Simulation summary

PET-MAD-S 1.6 (machine-learned potential) gives Sr3ZnO4 (space group I-42m) (remark: without LO-TO splitting) a maximum zone-center phonon frequency (no LO-TO splitting) of 505 cm^-1.
r2SCAN gives BaMgSnSe4 (space group P4/nbm, no. 125) (on the lattice of BaMgTiSe4) (remark: without LO-TO splitting) a maximum zone-center phonon frequency (no LO-TO splitting) of 337 cm^-1.